First-principles data

1. MnS2 (space group Pa-3), (001) surface, 8.2 Å film: PBEsol (remark: doubtful) mean NN distance 2.217 angstrom, extent of the slab's atomic coordinates along the surface normal 6.893 angstrom, shortest interatomic distance d_min 2.200 angstrom